| Formula | Symmetry | System | Functional | Remark | Result |
|---|---|---|---|---|---|
| bare β-Ga2O3(010) | - | C atom (in C2H5S; bonded to 3 H and C) of reacted EtSH (split into C2H5S (on Ga) and H (on O)), coverage 0.73 per nm² | r²SCAN+rVV10 | the surface is metastable, as it has a lower form; other products may be lower | length of the C–H bond 1.09 Å; length of the C–C bond 1.52 Å; vertical position with respect to the top non-H surface atom prior to adsorption 3.3 Å |
| hydrogenated amorphous silicon carbonitride (SiCN:H) with 39% H (modelled as Si36N22C28H54) | - | one HCl molecule, at one cell's bottleneck, centred 1.8 Å from the nearest atom of the undisturbed glass, closest contact H to H 1.83 Å, at the transition state | r²SCAN+rVV10 | the glass is a bond-switching model; for the intact gas, which may also react with the glass; what the saddle joins is unconfirmed; the top is approximate, as no saddle converged | net AIM charge on the molecule -0.03 e; length of the intramolecular bond (r_intra) 1.297 Å; max. atomic displ. (host atoms) 1.34 Å; energy cost of deforming the glass 0.30 eV |
| aqueous Ga(OH)F(H2O)-OGa(OH)2(H2O) + H3PO4 reaction (Ga–O cleavage, Ga2O3 cluster model) | - | 3 further explicit waters, etchant at 1 mol/L, an alternative to the lowest path found, a path on which the metal first binds the new group | PBE0-D3(BJ)/SMD//B3LYP-D4 | this method missed its lab check; the metal has fewer neighbors than in many solids, so may react far more easily than its film; the metal may hold too few waters; ωB97M-V's barriers on metals are below measured ones; forms with a further bridge, which can be much lower, were left out | effective activation Gibbs energy at 25 °C (maximum rise above the lowest preceding minimum, reactants included) 43.5 kJ mol⁻¹ |
| a-In–Ga–Zn–O with cation ratio In:Ga:Zn = 2:3:1 | - | O atom (bonded to 2 In and 1 Ga; 2.56 Å from the defect) at an O vacancy holding one H (charge +1; as H on metal; the missing O was bonded to 1 In and 2 Ga; nearest metals Ga at 2.0 Å, In at 2.0 Å, Ga at 2.4 Å, Ga at 3.5 Å and Zn at 3.5 Å) | LAK on r²SCAN geometries | such values missed their lab check; a learned potential made the glass | C_Q(¹⁷O) 4.35 MHz |
| TiO2 | P42/mnm, no. 136 | slip by [10-1] on (101), between atomic planes 0.76 Å apart | HSE06 on r²SCAN geometries | not checked against measurements; the crystal is soft or unstable, so it depends on the cell's height | unstable stacking fault energy γ_usf with in-plane relaxation also allowed 1810 mJ/m² |
| GaMe3 adsorbed on bare bixbyite Y2O3(111) | - | coverage 0.52 per nm², intact | rev-vdW-DF2//r²SCAN+rVV10 | not checked against measurements | adsorbate binding energy Eb (more negative = stronger binding) -1.82 eV |
| methyl-functionalized amorphous SiO2 (model of SiOCH) with 2.8 Si-CH3/nm² and 1.4 OH/nm² | - | reaction GeH4 → GeH3* + H* (with the H going to the surface's O, opening one of the surface's Si-O bonds), 1.45 nm² cell | HSE06-D3(BJ)//r²SCAN+rVV10 | not checked against measurements; one patch of a glass that a learned potential made; the slab may have a lower form | reaction energy to the adsorbed products relative to the separated reactants (annealed surface) 0.25 eV |
| Al-substituted Pbca ZrO2 (antipolar orthorhombic), Al/(all cations) = 6.25%, compensating O vacancy site fraction = 1.56% | - | clamped to the polar phase's (001) plane at +2% biaxial strain, in its own lowest orientation, one quasi-random Zr30Al2O63 cell | r²SCAN+rVV10 | not checked against measurements | pseudocubic short-axis length 4.936 Å; intermediate pseudocubic lattice constant 5.145 Å; maximum pseudocubic lattice parameter 5.362 Å |
| non-crystalline Si3N4 with 4.3 surface NH2 and 4.3 surface NH per square nanometer | - | (cyclopentadienyl)trimethoxohafnium adsorbed on a full inhibitor layer of acetylacetone (enol) (bound by Hacac + NH2* → C5H7O2* + NH3; 3.4 per nm²), less one molecule per cell,, 1.16 nm² cell | optB88-vdW//r²SCAN+rVV10 | not checked against measurements; one patch of a glass that a learned potential made; the slab has a lower form | E_ads of the molecule (negative = bound) -0.98 eV |
| ZnInGaO4 | R3m, no. 160 | hafnium-on-indium substitution | r²SCAN with HSE06 band edges + a hydrogenic model with r²SCAN's band mass | spin-orbit coupling matters here, and is left out; less sure for a partly filled d or f shell; the host's gap may be too narrow; this method missed its lab check | ε(0/+) − Ev 3.00 eV; donor ionization energy (0/+) 0.03 eV |
| oxygen vacancy in amorphous indium–gallium oxide (In:Ga atomic ratio 3:1) | - | - | HISS + transition-state theory with r²SCAN prefactors | a learned potential made the glass; not checked against measurements | inter-sample standard deviation of the diffusivity activation energy, charge state +2, between 100 and 400 °C 0.30 eV |
| an isolated pair of neutral Pt and Au atoms | - | lowest electronic state found, head-on collision, by centre-of-mass energy | scalar-relativistic MP2 | not checked against measurements; lacks spin-orbit coupling, which matters here | turning-point distance for a collision energy of 1 eV 1.962 Å; turning-point distance for a collision energy of 3 eV 1.886 Å; turning-point distance for a collision energy of 10 eV 1.731 Å; turning-point distance for a collision energy of 30 eV 1.531 Å; turning-point distance for a collision energy of 100 eV 1.275 Å |
| pristine tungsten (110) substrate | - | surface W atom (bonded to 10 W, and to Mo and Cl of the adsorbate; level with the adsorbate-free surface's top heavy atom; one of 2 alike) beside the adsorbed product of the step MoOCl4 → MoOCl3* + Cl*, coverage 0.88 per nm² | r²SCAN ΔSCF on r²SCAN+rVV10 geometries | its lab check passed, but had no case like this; not fully relaxed in its magnetic state; the product may have lower forms | W 4f7/2 binding energy (referenced to the Fermi level, calibrated to one measured line) 31.07 eV; W 4f7/2 binding energy shift relative to the substrate peak -0.32 eV; initial-state contribution to the W 4f7/2 core-level shift relative to the substrate peak -0.27 eV; final-state relaxation term in BE(W 4f7/2) − BE(substrate W 4f7/2) -0.05 eV |
| a-Al2O3 slab with 7.2 surface OH per nm² | - | (dimethylamino)dimethyl(3,3,3-trifluoropropyl)silane adsorbed, 1.11 nm² cell | transition-state theory on optB88-vdW//r²SCAN+rVV10 | not checked against measurements; one patch of a glass that a learned potential made; the slab has a lower form | Arrhenius activation energy of molecular desorption at 250 °C 1.42 eV; base-10 logarithm of the rate constant for desorption of the intact molecule in s⁻¹ at 150 °C 4.0; base-10 logarithm of the rate constant for desorption of the intact molecule in s⁻¹ at 250 °C 7.3; base-10 logarithm of the rate constant for desorption of the intact molecule in s⁻¹ at 350 °C 9.5; base-10 logarithm of the rate constant for desorption of the intact molecule in s⁻¹ at 450 °C 11.1 |
| AlCl3F* → AlCl3* + F* on the Al-terminated Al3Ti(110) surface | - | - | harmonic transition-state theory on rev-vdW-DF2 | this method missed its lab check on barriers | log₁₀ of the forward rate constant kf (s⁻¹) at 200 °C 10.3; log₁₀ of the forward rate constant kf (s⁻¹) at 300 °C 10.8; log₁₀ of the forward rate constant kf (s⁻¹) at 400 °C 11.1; log10 of the site-normalized backward rate constant in s⁻¹ at unit coverages, 300 °C 9.9 |
| tetragonal HfO2:Te (P42/nmc, Te at 6.25% of cations) | - | stress-free, one quasi-random Hf30Te2O64 cell | LDA | not checked against measurements; the tetragonal cell is distorted, and is tetragonal only on average | orientationally averaged ε∞ 5.33 |
| hydrogenated amorphous silicon, with 10% H (modelled as H12Si108) | - | reaction Si-Si + H2O → Si-OH + H-Si of one molecule with one Si-Si bond, at one 2.43 Å bond picked for a low transition state and for a low product, with the attacked Si bonded to 4 Si, and the leaving Si to 4 Si at angles of 62°, 91° and 119° to the bond | rev-vdW-DF2 on r²SCAN+rVV10 geometries | not checked against measurements; a learned potential made the glass; some cells of the glass have a lower form | E(pre-reaction complex) − E(empty glass) − E(free molecule) 0.21 eV |
| amorphous indium gallium oxide with an atomic In:Ga ratio of 1:5 | - | Ga atom (bonded to 5 O; 2.35 Å from the defect) at interstitial H (charge +1; as a hydroxyl; nearest metals Ga at 2.4 Å, Ga at 2.5 Å, In at 2.7 Å, Ga at 2.8 Å and Ga at 3.0 Å) | LAK on r²SCAN geometries | such values missed their lab check; a learned potential made the glass | gallium-71 quadrupolar coupling C_Q 7.6 MHz |
| polar orthorhombic (Pca21) ZrO2 | - | (001) film at +1% biaxial strain, single domain, axis 1 the long one and 3 along the polarization as counted from fluorite | PBEsol | not checked against measurements | stiffness coefficient C44 80 GPa; stiffness coefficient C55 78 GPa; stiffness coefficient C66 111 GPa |
| stepped Mo(321) with one Mo atom at a depth of 4.0 Å replaced by As | - | - | rev-vdW-DF2 | - | z(As) − z(top atoms of clean surface) -4.05 Å; off-site relaxation distance of arsenic 0.05 Å; nearest-neighbor As–Mo distance 2.71 Å; Bader charge of the arsenic atom -0.66 e; greatest distance moved by a host atom 0.05 Å |
| anatase polymorph of TiO2 with substitution of 1 Ti by Bi and 1 O by F in every 8 formula units | - | lowest arrangement found, stress-free, space group Cm, the ideal anatase cell's axes a ≤ b | LDA | not checked against measurements; functionals give different space groups | lattice parameter a 3.746 Å; b-axis length 3.767 Å; cell length c 10.146 Å; unit-cell volume per formula unit (V/Z) 35.79 Å^3; greatest deviation of any interaxial angle from 90° 0.5 ° |
| reaction Si2H6* → 2 SiH3* on Si-terminated CoSi2(111) precovered with 16.1 Si per nm² | - | 1.12 nm² cell | harmonic transition-state theory on RPBE//rev-vdW-DF2 | - | log10 of the site-normalized backward rate constant in s⁻¹ at unit coverages, 300 °C -8.3; log10 of the reaction probability per incident gas molecule at 300 °C -16.2 |
| otherwise H-covered 4H-SiC(0001) with bilayer steps | - | reaction SiHCl3(g) → SiHCl2* + Cl* (dissociative adsorption; SiHCl2 goes to the C atom and Cl to the Si atom) at an atom of a step's edge and a top atom bonded to it (bare C and bare Si), 2.62 nm² cell | r²SCAN+rVV10 | - | d_Si-C (new bond, final state) 1.91 Å; d_Cl-Si (new bond, final state) 2.08 Å |
| TaAl3 | I4/mmm, no. 139 | D022 structure, in tension along [001], other stresses relaxed | r2SCAN | - | minimum phonon frequency over q-points commensurate with a small supercell at a tensile strain of 12.5% (excluding acoustic modes at Γ, imaginary given as negative) 1.72 THz; minimum phonon frequency over q-points commensurate with a small supercell at a tensile strain of 15% (excluding acoustic modes at Γ, imaginary given as negative) 0.63 THz |
| TiCpCl3 adsorbed on Si-terminated C54-TiSi2(111) | - | - | rev-vdW-DF2 | this method missed its lab check on binding energies | ΔG_ads (harmonic approximation, 200 °C, 10 Pa) 0.71 eV; ΔG_ads (harmonic approximation, 300 °C, 10 Pa) 0.97 eV; ΔG_ads (harmonic approximation, 400 °C, 10 Pa) 1.23 eV |
| stack of SiO2 on relaxed Si0.25Ge0.75(001) | - | interface 1 | r2SCAN | one small model of the interface; the alloy is an ordered stand-in; the same calculation in HSE06 missed its lab check | ΔEV = EV(Si0.25Ge0.75) − EV(a-SiO2) 3.72 eV; conduction band offset (CBO) of amorphous SiO2 relative to Si0.25Ge0.75, positive if the amorphous SiO2 CBM is higher 2.17 eV |
| aqueous C7H6O2 | - | singlet, protonated at carboxyl O; ligand, in any protonation state: benzoate | B3LYP-D4/C-PCM with no outer waters | - | O-H bond distance (most positive H) 0.976 Å; zero-point energy 302.0 kJ mol⁻¹ |
| the reaction SiCl2N(C(CH3)(NCH3))(CH3)* → Me-amd* + SiCl2* on Ru/Si-terminated CsCl-type RuSi(110) | - | Me-amd: N,N'-dimethylacetamidinate | harmonic transition-state theory on rev-vdW-DF2 | this method missed its lab check on barriers | log₁₀ of the forward rate constant kf (s⁻¹) at 200 °C 8.8; log₁₀ of the forward rate constant kf (s⁻¹) at 300 °C 9.5; log₁₀ of the forward rate constant kf (s⁻¹) at 400 °C 10.0 |
| dissociation of adsorbed Ru(CH3CH) into Ru* and CH3CH* on Ru(10-15) | - | - | r²SCAN+rVV10//rev-vdW-DF2 | the same calculation in rev-vdW-DF2 missed its lab check | intrinsic activation energy of the surface step, from the adsorbed reactant 0.79 eV |
| amorphous indium zinc oxide with an atomic In:Zn ratio of 1:3 | - | O atom (bonded to 2 In and 1 Zn; 2.63 Å from the defect) at an O vacancy (charge +2; the missing O was bonded to 2 In and 2 Zn; nearest metals In at 2.2 Å, Zn at 2.5 Å, Zn at 2.5 Å, In at 2.7 Å and In at 3.2 Å) | r2SCAN | such values missed their lab check; a learned potential made the glass | C_Q(¹⁷O) 3.05 MHz; asymmetry ηQ of the quadrupole coupling tensor 0.36 |
| gas-phase silylation reaction NbF5 + SiH4 → Nb(SiH3)F4 + HF | - | - | transition-state theory with Eckart tunneling on ωB97M-V//ωB97X-D3(BJ) | not checked against measurements | log10 P_rxn (per collision, T = 100 °C, high-pressure limit) -28.7; log10 P_rxn (per collision, T = 200 °C, high-pressure limit) -23.4; log10 P_rxn (per collision, T = 300 °C, high-pressure limit) -19.9; log10 P_rxn (per collision, T = 400 °C, high-pressure limit) -17.4 |
| Si(100)-(2×1), with one H on each dimer atom | - | reaction Si-H* + AcOH → Si-OAc* + H2 (AcOH = acetic acid), 1.18 nm² cell, gas at 10 Pa | transition-state theory on HSE06-D3(BJ)//r²SCAN+rVV10 | r2SCAN+rVV10 missed its lab check on sticking probabilities | base-10 logarithm of the per-site net rate in s⁻¹ at 150 °C, assuming no competing reactions -9.1; base-10 logarithm of the per-site net rate in s⁻¹ at 250 °C, assuming no competing reactions -7.3; base-10 logarithm of the per-site net rate in s⁻¹ at 350 °C, assuming no competing reactions -6.1; base-10 logarithm of the per-site net rate in s⁻¹ at 450 °C, assuming no competing reactions -5.2 |